Calculated properties

crystal & symmetry & case & functional & electronic DOS in a window of about ±0.4 eV centered on the Fermi energy [states/eV per atom] \\
\hline
NbRh$_2$Ta$_5$ & P$\bar{4}$m2, No. 115 & - & TM & 0.697 \\
C$_2$N$_3$Nb$_3$V$_2$ & P3m1, No. 156 & tantalum replacing niobium (Ta$_{\mathrm{Nb}}$) (site 1 of 3), 1 in 12 & hybrid DFT (HSE06) & 0.380 \\